First-principles data

amorphous InGaZnO$_4$, O atom (bonded to 3 Ga; 2.62 Å from the defect) at interstitial H (charge -1; as H on metal; nearest metals Zn at 1.6 Å, Ga at 1.8 Å, Ga at 2.7 Å, In at 3.1 Å and Ga at 3.3 Å) | HSE06 on r2SCAN geometries (remark: such values missed their lab check; a learned potential made the glass; usually not the lowest form at this charge) | NQCC C_Q for ¹⁷O: 5.95 MHz